Computed values

We ran RPBE on r2SCAN geometries on vacancy-assisted Zn migration in Ti2AlN (P63/mmc) (on the Al sublattice, in a pair with one Al vacancy) (remark: the same calculation in r2SCAN missed its lab check; diffusion in real samples may be far faster) and found that its activation energy of diffusion with equilibrium vacancies (against bulk Al) is 3.66 eV.
When vacancy-assisted Sc migration in RuAl (ruthenium aluminide) (Pm-3m) (substitutional on the Al site, paired with an Al vacancy, chemical potentials limited by the elemental phases or spontaneous vacancy formation, competing compounds neglected) is calculated with RPBE on r2SCAN geometries (remark: the same calculation in r2SCAN missed its lab check; a structure wasn't relaxed in its final electronic state; an upper bound; the vacancy wasn't relaxed in its final electronic state; diffusion in real samples may be far faster), the activation energy of diffusion with equilibrium vacancies (Ru-rich) is 5.16 eV and the activation energy of diffusion with equilibrium vacancies (Al-rich) is 6.43 eV.
When vacancy-assisted Sc migration in PtAl2 (platinum dialuminide) (Fm-3m) (substitutional on the Al site, paired with an Al vacancy, chemical potentials limited by the elemental phases or spontaneous vacancy formation, competing compounds neglected) is calculated with PBEsol on r2SCAN geometries (remark: the same calculation in r2SCAN missed its lab check; diffusion in real samples may be far faster), the activation energy of diffusion with equilibrium vacancies (Pt-rich) is 1.96 eV and the activation energy of diffusion with equilibrium vacancies (Al-rich) is 3.26 eV.
When vacancy-assisted Ir migration in MoC (molybdenum monocarbide) (P-6m2) (substitutional on the Mo site, paired with a Mo vacancy, chemical potentials limited by the elemental phases or spontaneous vacancy formation, competing compounds neglected) is calculated with RPBE on r2SCAN geometries (remark: the same calculation in r2SCAN missed its lab check; diffusion in real samples may be far faster), the activation energy of diffusion with equilibrium vacancies (Mo-rich) is 8.47 eV and the activation energy of diffusion with equilibrium vacancies (C-rich) is 8.10 eV.